| Formula | Space group | Case | Theory | Remark | Mean velocity of electrons over their first 50 nm at 100 kV/cm [10⁷ cm/s] | Electron mobility along the field by Monte Carlo [cm²/(V s)] |
|---|---|---|---|---|---|---|
| zinc-blende InP | F-43m | bands: hse06, direction: fastest, kelvin: 300, field: 100, length: 50, mass: 0.067 | ensemble Monte Carlo (on r2SCAN's valleys corrected by HSE06, with an input set by hand) | with an input chosen by hand | 5.52 | 6100 |